When Ta5Mo3 (P4/mmm) is calculated with HSE06, the electronic density of states near the Fermi level (within about 0.2 eV) is 0.842 states/eV per atom.
We ran PBEsol on CuNiSn (I4/mmm) (on the lattice of AgCuSn) and found that its mean NN distance is 2.615 angstrom and its mean Ni-site bond distance (CN = 9) is 2.757 angstrom.
We ran BEEF-vdW on Si2Ta2Zr (P4/mbm) and found that its formation enthalpy is -0.64 eV/atom.
When Sr2MgZn (P4/mmm) is calculated with PBEsol+SOC, the calculated band gap is 0.00 eV.